Simulation summary

Q: What does DFT-r2SCAN give for Nd4GeO8 in Pnma, orthorhombic?
A: The mean Bader charge (Nd) is 2.19 e, the mean Bader charge (Ge) is 2.38 e and the mean Bader charge (O) is -1.39 e.

Q: What does DFT-HSE06 give for La3Cu3As4 in I-43d?
A: The calculated least direct gap is 0.91 eV and the calculated band gap with spin-orbit coupling is 0.86 eV.

Q: What does DFT-r2SCAN give for the calcium cobalt silicide CaCo2Si3 in Cmcm, orthorhombic?
A: The colour CIELAB (L*) is 74, the colour CIELAB (a*) is 1, the colour CIELAB (b*) is 5 and the colour CIELAB (C*) is 5.

Task: estimate the DFT-r2SCAN result for the titanium palladium platinum germanide Ti2PdPtGe2 in Pm, monoclinic.
Answer: electron mass (at 3° from the normal to the bc plane) 1.3 m_e, electron mass (along b) 1.6 m_e and electron mass (at 3° from c) 2.5 m_e

Q: What does r2SCAN + SOC give for AgVTeO5 in P21/c, monoclinic?
A: The r2SCAN gap with the coupling is 2.60 eV.

Task: estimate the r2SCAN+rVV10 result for C13H14Br2 in P-1, triclinic.
Answer: elastic constant (C45) 1.2 GPa, elastic constant (C46) 0.7 GPa and elastic constant (C56) -1.2 GPa

Task: estimate the DFT-r2SCAN result for the Hf-Zr-Pd compound HfZr3Pd12 in P4/mmm, tetragonal.
Answer: colour CIELAB (L*) 83, colour CIELAB (a*) -1, colour CIELAB (b*) -4 and colour CIELAB (C*) 5

Q: What does DFT-r2SCAN give for the titanium niobium vanadium boride Ti2NbV2B6 in Cmmm, orthorhombic?
A: The electrons per atom (filled shells, B 2p) is 2.6 and the band centre from the Fermi level (filled shells, B 2p) is -4.45 eV.

Task: estimate the DFT-r2SCAN result for NbIrGe in Pnma.
Answer: field gradient Vzz (Nb) -5.40 ×10²¹ V/m², field gradient's asymmetry (Nb) 0.42, quadrupole coupling size (Nb) 41.8 MHz, highest NQR line (Nb) 6.87 MHz, field gradient Vzz (Ge) 1.46 ×10²¹ V/m² and field gradient's asymmetry (Ge) 0.87

Q: What does DFT-r2SCAN give for the Rh-Pt-Cu compound RhPt2Cu in I4/mmm, tetragonal?
A: The resistivity times mean free path along worst axis is 14.9 ×10⁻¹⁶ Ω m² and the spin polarisation of current is 9 %.

Task: estimate the DFT-r2SCAN result for the zirconium titanium arsenide Zr6TiAs2 in P-62m, hexagonal.
Answer: mean Bader basin volume (Zr) 18.5 Å³, mean Bader basin volume (Ti) 20.8 Å³ and mean Bader basin volume (As) 26.3 Å³

Task: estimate the r2SCAN+rVV10 result for KAs4O6Br in P6/mmm.
Answer: electron density of states mass 2.5 m_e, effective density of conduction states at 300 K 9.7e+19 per cm³, distance to the next conduction band 0.00 eV, hole mass 1.1 m_e, hole density of states mass 2.7 m_e and effective density of valence states at 300 K 1.1e+20 per cm³